Ti<sub>2</sub>Sb<sub>3</sub>S<sub>4</sub> [P-1]; r2SCAN+D3; shear modulus 17 GPa; Young's modulus 43 GPa
Bi<sub>3</sub>ScO<sub>6</sub> (11-20) [R-3]; DFT (r2SCAN); ionization energy 4.72 eV
B2 OsSi; DFT (r2SCAN); bulk modulus 320 GPa
L21 Ru<sub>2</sub>FeSn (331); DFT (r2SCAN); surface energy 2.23 J/m2
RbPtGa<sub>2</sub> [R-3m]; r2SCAN+rVV10; density 6.04 g/cm³; energy above competing phases 36 meV/atom; cohesive energy 3.68 eV/atom; states at Fermi level 0.38 per eV per atom
BaSrNiWO<sub>6</sub> (110) [F-43m]; DFT (r2SCAN); ionization energy 5.64 eV
Mn<sub>4</sub>Ni<sub>5</sub>Al<sub>3</sub> [P3m1]; DFT (r2SCAN); volume 12.3 Å³/atom
KCrP [P4/nmm], no spin; r2SCAN+rVV10; volume 24.5 Å³/atom
BaCa<sub>2</sub>H<sub>6</sub> (10-10) [P-62m]; DFT (r2SCAN); surface energy 0.47 J/m2
K<sub>2</sub>MgSiO<sub>4</sub> [Pca2<sub>1</sub>]; DFT (r2SCAN); density 2.78 g/cm³; energy above competing phases -22 meV/atom; cohesive energy 5.10 eV/atom
KZn6S6Cl [Pmn21]; r2SCAN+rVV10; calculated band gap 2.66 eV
PrRu₂B₂ [Fddd, No. 70]; DFT (r2SCAN); energy of formation -0.57 eV/atom
SrSi6N8 [Pmn21]; DFT (r2SCAN); net moment 0.00 μB/atom
CaLaMgTaO<sub>6</sub> [Pc]; DFT (r2SCAN); volume 12.3 Å³/atom
NiRh<sub>3</sub>SbO<sub>8</sub> [R-3m]; r2SCAN+U; net moment 0.00 μB/atom
As<sub>2</sub>S<sub>3</sub> [Ia-3]; r2SCAN+rVV10; electrons' least distance to the next band, among the states near their edge 0.00 eV; electron mass in the lightest direction 0.87 mₑ; electron mass in the heaviest direction 0.87 mₑ; distance from the electrons' edge to the other spin's 0.00 eV; electrons' distance to the next band at their edge 0.00 eV; holes' least distance to the next band, among the states near their edge 0.00 eV
NdAuIn [P-62m]; DFT (r2SCAN); density 10.38 g/cm³; energy above competing phases -64 meV/atom; states at Fermi level 0.44 per eV per atom
ScZrBi2 [Pmma]; r2SCAN+rVV10; density 8.48 g/cm³; energy above competing phases 26 meV/atom; cohesive energy 4.48 eV/atom; states at Fermi level 0.47 per eV per atom
LaPaO<sub>4</sub> [Pbcm]; DFT (r2SCAN); density 7.88 g/cm³; energy above competing phases 174 meV/atom; cohesive energy 7.40 eV/atom
CaBi2Ta2O9 [Cmc21]; hybrid DFT (HSE06); calculated band gap 4.28 eV
B<sub>5</sub>CN<sub>4</sub> (013) [Pmma]; DFT (PBEsol); surface energy 3.26 J/m2
Mn<sub>2</sub>AlN<sub>3</sub> [P-3m1]; r2SCAN+rVV10; bulk modulus 235 GPa
Y<sub>3</sub>OsO<sub>7</sub> [Cmcm]; hybrid DFT (HSE06); calculated band gap 2.38 eV
Ca2SiS4 [Pnma]; r2SCAN+rVV10; calculated least direct gap 3.50 eV
Tm6Ni3Zn2 [I4/mmm]; DFT (r2SCAN); energy of formation -0.38 eV/atom
MgZnAs<sub>4</sub> (313) [F222]; DFT (r2SCAN) (remark: may be polar); surface energy 0.63 J/m2
TiWO<sub>5</sub> [Cc]; DFT (r2SCAN); volume 14.7 Å³/atom
CoCuGe<sub>2</sub> [P2<sub>1</sub>]; DFT (r2SCAN); volume 13.3 Å³/atom
Ra<sub>2</sub>ZnTeO<sub>6</sub> [Fm-3m]; DFT (r2SCAN); energy above competing phases 38 meV/atom
Magnéli phase Ti<sub>7</sub>O<sub>13</sub>; r2SCAN+U (remark: the magnetic order is undecided); largest atomic moment 0.58 μB; magnetisation 0.05 T; lead of parallel spins over the best other order -3 meV per magnetic atom
CaSn<sub>3</sub>O<sub>7</sub> [Cc]; HSEsol; calculated least direct gap 2.83 eV; calculated band gap with spin-orbit coupling 2.83 eV; density 6.44 g/cm³; energy above competing phases 98 meV/atom
RhTc<sub>2</sub>O<sub>6</sub> [P4<sub>2</sub>/mnm]; DFT (r2SCAN); shear modulus 89 GPa; Young's modulus 240 GPa